EAM (force field) predicts that Fe2Co2Ni3Au5 (Cm) has a shear modulus (Hill average) of 36.91 GPa, a Young's modulus (Hill average) of 102.2 GPa, a highest zone-centre vibration of the computed cell of 212.7 cm⁻¹, an energy of mixing from FeCoNi4 and FeCoAu4 in the Amm2 structure of -11.15 meV/atom, a Poisson's ratio (Hill average) of 0.384 and a longitudinal speed of sound in a polycrystal of 3.727 km/s. MACE-MPA-0 (machine-learned potential) gives CdHgZn6TeSe7 (Cm, No. 8) a shear modulus (Hill average) of 19.80 GPa, a Young's modulus (Hill average) of 52.45 GPa, a highest zone-centre vibration of the computed cell of 217.1 cm⁻¹, an energy of mixing from CdHgZn6Te8 and CdHgZn6Se8 in the Cm structure of 9.601 meV/atom, a Poisson's ratio (Hill average) of 0.325 and a longitudinal speed of sound in a polycrystal of 3.718 km/s. SevenNet-l3i5 (machine-learned potential) gives intermetallic TiTaMnIr (F-43m, No. 216) a shear modulus (Hill average) of 23.16 GPa, a Young's modulus (Hill average) of 67.27 GPa, an elastic constant C11 of 246.7 GPa, an elastic constant C12 of 228.7 GPa, an elastic constant C44 of 42.67 GPa and a Poisson's ratio (Hill average) of 0.452. MACE-MPA-0 (machine-learned potential) predicts that the hafnium tantalum molybdenum germanide Hf4Ta3MoGe4 (Pm, No. 6) has a shear modulus (Hill average) of 91.62 GPa, a Young's modulus (Hill average) of 235.2 GPa, a highest zone-centre vibration of the computed cell of 244.2 cm⁻¹, an energy of mixing from HfMoGe and HfTaGe in the Pnma structure of -4.836 meV/atom, a Poisson's ratio (Hill average) of 0.283 and a longitudinal speed of sound in a polycrystal of 4.869 km/s. SevenNet-l3i5+D3(BJ) (machine-learned potential) gives Ba2HgAsBi (Cmc2_1, No. 36) a shear modulus (Hill average) of 14.69 GPa, a Young's modulus (Hill average) of 38.55 GPa, a Poisson's ratio (Hill average) of 0.312, a longitudinal speed of sound in a polycrystal of 2.720 km/s, a transverse speed of sound in a polycrystal of 1.421 km/s and an elastic Debye temperature of 145.2 K. PET-MAD-S 1.6 (machine-learned potential) gives ordered Sn1.5Si5.5C (P3m1, No. 156) a shear modulus (Hill average) of 46.92 GPa, a Young's modulus (Hill average) of 119.2 GPa, an elastic constant C11 of 141.6 GPa, an elastic constant C12 of 53.90 GPa, an elastic constant C13 of 46.54 GPa and an elastic constant C33 of 211.0 GPa. PET-MAD-S 1.6 (machine-learned potential) gives the copper aluminum germanide CuAlGe (F-43m, No. 216) a shear modulus (Hill average) of 44.94 GPa, a Young's modulus (Hill average) of 117.0 GPa, an elastic constant C11 of 140.7 GPa, an elastic constant C12 of 77.05 GPa, an elastic constant C44 of 56.67 GPa and a Poisson's ratio (Hill average) of 0.302. PET-MAD-S 1.6 (machine-learned potential) predicts that the scandium hafnium phosphide ScHfP2 (R-3m, No. 166) has a shear modulus (Hill average) of 75.23 GPa, a Young's modulus (Hill average) of 184.8 GPa, an elastic constant C11 of 208.7 GPa, an elastic constant C12 of 53.33 GPa, an elastic constant C13 of 77.28 GPa and an elastic constant C33 of 185.6 GPa. rVV10 predicts that Bi2Sb2Se3Te3 (P2/m) has a shear modulus (Hill average) of 19.77 GPa, a Young's modulus (Hill average) of 50.01 GPa and a Poisson's ratio (Hill average) of 0.265. SevenNet-l3i5 (machine-learned potential) predicts that the yttrium palladium arsenide YPdAs (Pnma, No. 62) has a shear modulus (Hill average) of 40.37 GPa, a Young's modulus (Hill average) of 107.4 GPa, a Poisson's ratio (Hill average) of 0.331, a longitudinal speed of sound in a polycrystal of 4.566 km/s, a transverse speed of sound in a polycrystal of 2.297 km/s and an elastic Debye temperature of 284.6 K. HSE06+D3 gives the iron tantalum sulfide FeTa2S6 (Cm, No. 8) a shear modulus (Hill average) of 24.14 GPa, a Young's modulus (Hill average) of 61.19 GPa and a Poisson's ratio (Hill average) of 0.268. SevenNet-0 (machine-learned potential) predicts that Co2RuNiCu3 (Amm2) has a shear modulus (Hill average) of 41.10 GPa, a Young's modulus (Hill average) of 112.9 GPa, a highest zone-centre vibration of the computed cell of 253.0 cm⁻¹, an energy of mixing from Co3NiCu3 and Ru3NiCu3 in the I4mm structure of -6.433 meV/atom, a Poisson's ratio (Hill average) of 0.374 and a longitudinal speed of sound in a polycrystal of 4.651 km/s. MACE-MPA-0 (machine-learned potential) predicts that Ti2TaAlIr4Co8 (Fmm2) has a shear modulus (Hill average) of 102.5 GPa, a Young's modulus (Hill average) of 268.6 GPa, a highest zone-centre vibration of the computed cell of 328.6 cm⁻¹, an energy of mixing from TiTaIr2Co4 and TiAlIr2Co4 in the Pmm2 structure of 9.563 meV/atom, a Poisson's ratio (Hill average) of 0.310 and a longitudinal speed of sound in a polycrystal of 5.450 km/s. Stillinger-Weber (force field) gives Hg3Zn3Se3STe2 (Cm, No. 8) a shear modulus (Hill average) of 23.62 GPa, a Young's modulus (Hill average) of 62.82 GPa, a highest zone-centre vibration of the computed cell of 408.5 cm⁻¹, an energy of mixing from Hg3Zn3Se4Te2 and Hg3Zn3S4Te2 in the Cm structure of -2.709 meV/atom, a Poisson's ratio (Hill average) of 0.330 and a longitudinal speed of sound in a polycrystal of 3.682 km/s. SevenNet-l3i5 (machine-learned potential) predicts that La6As2S (C2/m, No. 12) (remark: doubtful: it relaxed to a cell whose proportions differ from the given one's by over 8%) has a shear modulus (Hill average) of 13.81 GPa, a Young's modulus (Hill average) of 37.44 GPa, a highest zone-centre vibration of the computed cell of 283.1 cm⁻¹, a Poisson's ratio (Hill average) of 0.355, a longitudinal speed of sound in a polycrystal of 3.189 km/s and a transverse speed of sound in a polycrystal of 1.510 km/s. PET-OMat-S (machine-learned potential) gives intermetallic RuNi4Pd (P4/mmm, No. 123) a shear modulus (Hill average) of 91.08 GPa, a Young's modulus (Hill average) of 237.8 GPa, an elastic constant C11 of 343.2 GPa, an elastic constant C12 of 123.2 GPa, an elastic constant C13 of 163.2 GPa and an elastic constant C33 of 253.9 GPa. SevenNet-0 (machine-learned potential) gives intermetallic Co2NiGa3 (P-3m1, No. 164) a shear modulus (Hill average) of 45.25 GPa, a Young's modulus (Hill average) of 124.9 GPa, an elastic constant C11 of 258.4 GPa, an elastic constant C12 of 140.9 GPa, an elastic constant C13 of 120.8 GPa and an elastic constant C33 of 281.9 GPa. PET-MAD-S 1.6 (machine-learned potential) predicts that SrCaMgAsSb (Cmc2_1, No. 36) has a shear modulus (Hill average) of 26.66 GPa, a Young's modulus (Hill average) of 65.22 GPa, a Poisson's ratio (Hill average) of 0.223, a longitudinal speed of sound in a polycrystal of 4.361 km/s, a transverse speed of sound in a polycrystal of 2.603 km/s and an elastic Debye temperature of 277.8 K. PET-OMat-S (machine-learned potential) gives intermetallic ScTi5Co6 (Immm, No. 71) a shear modulus (Hill average) of 60.40 GPa, a Young's modulus (Hill average) of 158.5 GPa, a Poisson's ratio (Hill average) of 0.313, a longitudinal speed of sound in a polycrystal of 5.837 km/s, a transverse speed of sound in a polycrystal of 3.048 km/s and an elastic Debye temperature of 425.5 K. PET-OMat-S (machine-learned potential) predicts that Ba4Rh2AgAuN2 (I4/mmm, No. 139) has a shear modulus (Hill average) of 26.60 GPa, a Young's modulus (Hill average) of 68.84 GPa, a highest zone-centre vibration of the computed cell of 704.2 cm⁻¹, an energy of mixing from Ba2RhAgN and Ba2RhAuN in the P4/mmm structure of 0.015 meV/atom, a Poisson's ratio (Hill average) of 0.294 and a longitudinal speed of sound in a polycrystal of 3.614 km/s. SevenNet-0+D3(BJ) (machine-learned potential) gives ZrS2Br2 (C2/m, No. 12) a shear modulus (Hill average) of 8.52 GPa, a Young's modulus (Hill average) of 22.59 GPa and a Poisson's ratio (Hill average) of 0.326. rVV10 gives Zr2Sn3Se10 (C2/m) a shear modulus (Hill average) of 17.01 GPa, a Young's modulus (Hill average) of 43.63 GPa and a Poisson's ratio (Hill average) of 0.282. PET-OMat-S (machine-learned potential) predicts that intermetallic Hf2TaW3Sn2 (Cm, No. 8) has a shear modulus (Hill average) of 56.14 GPa, a Young's modulus (Hill average) of 151.1 GPa, a highest zone-centre vibration of the computed cell of 218.5 cm⁻¹, an energy of mixing from HfW2Sn and HfTa2Sn in the P21/m structure of -18.79 meV/atom, a Poisson's ratio (Hill average) of 0.346 and a longitudinal speed of sound in a polycrystal of 4.082 km/s. MACE-MPA-0 (machine-learned potential) gives intermetallic Au3Ag2In2 (C2/m, No. 12) a shear modulus (Hill average) of 12.31 GPa, a Young's modulus (Hill average) of 34.69 GPa, a Poisson's ratio (Hill average) of 0.409, a longitudinal speed of sound in a polycrystal of 2.568 km/s, a transverse speed of sound in a polycrystal of 1.006 km/s and an elastic Debye temperature of 124.6 K. PET-MAD-S 1.6 (machine-learned potential) predicts that BeCN2 (I-4m2, No. 119) has a shear modulus (Hill average) of 26.83 GPa, a Young's modulus (Hill average) of 75.53 GPa, an elastic constant C11 of 219.9 GPa, an elastic constant C12 of 20.15 GPa, an elastic constant C13 of 104.3 GPa and an elastic constant C33 of 482.8 GPa. GFN1-xTB (tight binding) gives GaAl3P3Bi (R3m, No. 160) a shear modulus (Hill average) of 25.07 GPa, a Young's modulus (Hill average) of 65.62 GPa, an elastic constant C11 of 94.02 GPa, an elastic constant C12 of 43.65 GPa, an elastic constant C13 of 34.18 GPa and an elastic constant C33 of 102.4 GPa. MACE-MPA-0 (machine-learned potential) gives the cesium potassium sodium iodide Cs2KNa3I6 (Cm, No. 8) a shear modulus (Hill average) of 5.38 GPa, a Young's modulus (Hill average) of 13.92 GPa, a highest zone-centre vibration of the computed cell of 143.9 cm⁻¹, an energy of mixing from CsK2I3 and CsNa2I3 in the P-3m1 structure of 5.260 meV/atom, a Poisson's ratio (Hill average) of 0.293 and a longitudinal speed of sound in a polycrystal of 2.272 km/s. MACE-MPA-0 (machine-learned potential) predicts that intermetallic Fe2PtAl3 (P4/mmm, No. 123) has a shear modulus (Hill average) of 76.71 GPa, a Young's modulus (Hill average) of 200.3 GPa, an elastic constant C11 of 205.5 GPa, an elastic constant C12 of 146.0 GPa, an elastic constant C13 of 143.6 GPa and an elastic constant C33 of 282.6 GPa. SevenNet-l3i5 (machine-learned potential) predicts that Fe2PtNi5 (Cmmm) has a shear modulus (Hill average) of 68.54 GPa, a Young's modulus (Hill average) of 183.1 GPa and a Poisson's ratio (Hill average) of 0.336. PET-OMat-S (machine-learned potential) gives In2Ga6AsPBi6 (Imm2) a shear modulus (Hill average) of 19.33 GPa, a Young's modulus (Hill average) of 49.44 GPa, a highest zone-centre vibration of the computed cell of 273.5 cm⁻¹, an energy of mixing from InGa3AsBi3 and InGa3PBi3 in the Amm2 structure of 0.109 meV/atom, a Poisson's ratio (Hill average) of 0.279 and a longitudinal speed of sound in a polycrystal of 3.120 km/s. PBEsol gives In3Ga5N4As4 (P3m1, No. 156) a shear modulus (Hill average) of 38.07 GPa, a Young's modulus (Hill average) of 99.65 GPa, an elastic constant C11 of 134.4 GPa, an elastic constant C12 of 55.39 GPa and an elastic constant C13 of 56.26 GPa. PET-MAD-S 1.6 (machine-learned potential) gives Al4GaNP4 (Imm2, No. 44) a shear modulus (Hill average) of 56.32 GPa, a Young's modulus (Hill average) of 139.9 GPa, a highest zone-centre vibration of the computed cell of 673.0 cm⁻¹, an energy of mixing from Ga5NP4 and Al5NP4 in the Imm2 structure of 22.96 meV/atom, a Poisson's ratio (Hill average) of 0.242 and a Vickers hardness (empirical estimate) of 8.504 GPa.